DFT results

crystal; symmetry; functional; conduction-band effective mass [m_e]
Ga₄CO₄; Cmc2₁; DFT (LDA); 0.27